Computed values

compound; system; method; remark; ⁷¹Ga quadrupolar coupling constant C_Q [MHz]
amorphous InGaZnO4; "Ga atom (bonded to 4 O; 2.81 Å from the defect) at interstitial H (charge +1; as a hydroxyl; nearest metals Zn at 2.3 Å, Zn at 2.6 Å, Zn at 2.6 Å, Zn at 2.7 Å and Ga at 2.8 Å)"; HSE06 on r²SCAN geometries; "such values missed their lab check; a learned potential made the glass"; 10.4